Calculations on Rb$_{4}$SnPbAs$_{4}$ [I222, orthorhombic] with DFT-PBEsol yield a bulk modulus of 18 GPa. Calculations on Mg$_{3}$Ir$_{2}$Ag [P4/mmm, tetragonal] with DFT-PBEsol yield a bulk modulus of 118 GPa. Calculations on Ba$_{3}$SrAu$_{2}$O$_{4}$Br$_{2}$ [Cm, monoclinic] with DFT-PBEsol yield a bulk modulus of 47 GPa. With PET-OMat-S (machine-learned potential), we obtain for Ni$_{6}$TaSb [Cmmm, orthorhombic] a bulk modulus of 190 GPa. Calculations on CaYPd$_{4}$Al$_{2}$ [P$\bar{6}$m2, hexagonal] with DFT-PBEsol yield a bulk modulus of 86 GPa. Calculations on Sc$_{2}$CuRu [P4/mmm, tetragonal] with PET-OMAD-S (machine-learned potential) yield a bulk modulus of 118 GPa. Calculations on Hf$_{4}$Au$_{4}$InGa$_{3}$ [P$\bar{4}$3m, cubic] with DFT-PBEsol yield a bulk modulus of 134 GPa. Calculations on Sr$_{2}$CaSe$_{3}$ [P$\bar{3}$m1, trigonal] with PET-OMAD-S (machine-learned potential) yield a bulk modulus of 46 GPa.